Simulation summary

Crystal; Symmetry; System; Theory; Remark; Surface energy γ [J/m^2]; experiment
CsLuS2; R-3m; (11-20) surface, 5.9 Å film; PET-OMAD-S (machine-learned potential); -; 0.6; -
RbAu4In2; I4/mcm; (101) surface, 9.1 Å film; GGA-PBEsol; -; 0.7; -
monoclinic InScAl2O6(010) surface; P21/c; 10.3 Å thick film; r2SCAN+rVV10; -; 1.2; -
rock-salt barium sulphide(110) surface; -; 6.7 Å thick film; MACE-MPA-0 (machine-learned potential); -; 0.7; -
hexagonal ordered Ta0.5Nb0.5N(11-20) surface; P-6m2; 7.3 Å thick film; GGA-PBE; doubtful: it includes the strain energy of another functional's geometry; 3.1; -
trigonal TlAlPAs(11-20) surface; P3m1; 8.2 Å thick film; PET-OMat-S+D3(BJ) (machine-learned potential); -; 0.6; -
orthorhombic TiVGe2Si2(110) surface; F222; 4.2 Å thick film; GGA-PBE; -; 1.3; -
VTaC2; P4/mmm; (110) surface, 4.4 Å film; GGA-PBEsol; doubtful: it includes the strain energy of another functional's geometry; 1.9; -
monoclinic Ag3In(100) surface; C2/m; 5.0 Å thick film; GGA-PBE; -; 0.6; -
HfSnO4; Cmmm; (010) surface, 6.8 Å film; SevenNet-l3i5 (machine-learned potential); -; 1.0; -
trigonal Cu2Al3(10-10) surface; P-3m1; 7.2 Å thick film; PET-MAD-S 1.6 (machine-learned potential); -; 1.6; -
IrSn2; Fm-3m; (110) surface, 11.2 Å film; WC; doubtful: it includes the strain energy of another functional's geometry; 1.1; -
orthorhombic CoNiSi2(100) surface; Pmn21; 9.5 Å thick film; MACE-MPA-0 (machine-learned potential); -; 2.0; -
E-phase TiNiSi(010) surface; -; 7.3 Å thick film; r²SCAN; doubtful: it includes the strain energy of another functional's geometry; 2.7; -
monoclinic Fe2Ni3(100) surface; C2/m; 3.6 Å thick film; PET-OMat-S (machine-learned potential); -; 2.3; -
bcc potassium metal(110) surface; -; 11.1 Å thick film; MACE-MPA-0 (machine-learned potential); -; 0.1; K (Im-3m): mean surface energy = 0.12 J/m²
α-manganese monosulfide(001) surface; Fm-3m; 15.3 Å thick film; GGA-PBE; not the ground state; 0.3; -
tetragonal Ni3Fe(100) surface; I4/mmm; 7.1 Å thick film; GGA-PBE; -; 2.3; -
rhombohedral ordered CdS0.2Se0.4Te0.4(11-20) surface; R3m; 6.7 Å thick film; GGA-PBE; -; 0.2; -
orthorhombic ordered BaSi1.5Ge0.5(010) surface; Imm2; 4.7 Å thick film; GGA-PBE; doubtful: it includes the strain energy of another functional's geometry; 0.6; -
orthorhombic Ni2GaAs(010) surface; Pmc21; 5.7 Å thick film; PET-OMat-S (machine-learned potential); -; 1.2; -
orthorhombic ordered WGe0.5Si1.5(010) surface; Amm2; 9.2 Å thick film; GGA-PBE; -; 2.1; -
beta-Si3N4; P63/m; (0001) surface, 7.3 Å film; PW91; doubtful: it includes the strain energy of another functional's geometry; 2.7; Si3N4 (phase not stated): mean surface energy = 1.8 J/m² (clean powder)
tetragonal TiAu4(110) surface; I4/m; 9.1 Å thick film; PET-MAD-S 1.6 (machine-learned potential); -; 1.3; -